[SevenNet-l3i5 (machine-learned potential)] Pb₄S₃Se in P2/c: heat of formation = -0.5 eV/atom
[LDA] HfTaSn₂S₈, free-standing 2D crystal, -1.5% equibiaxial in-plane strain: density of states within about 0.2 eV of the Fermi energy = 0.131 states/eV per atom, E_strain = 4.937 meV atom⁻¹, mean in-plane 2D stress (positive = tensile) = -1.480 N/m
[PET-OMat-S (machine-learned potential)] NiAuGe₂ in Pmn2₁: heat of formation = -0.1 eV/atom
[PBEsol] Ga₅AlP₆ in Cm, ε_biax = +4.5% in the (001) plane, all other strains zero: calculated Eg^dir = 1.032 eV
[LDA] In₂GaAlO₆ in Cm, -2.4% (100) biaxial strain: calculated Eg^dir = 1.931 eV
[HSE06] Mn₃SnN in R3̄m: calculated bandgap energy = 0.0 eV
[PET-OMat-S (machine-learned potential)] HfCoNiSi₂ in I4̄m2: bulk modulus B = 179 GPa
[PBE] NiHgPb₄ in I422: density of states within about 0.2 eV of the Fermi energy = 0.504 states/eV per atom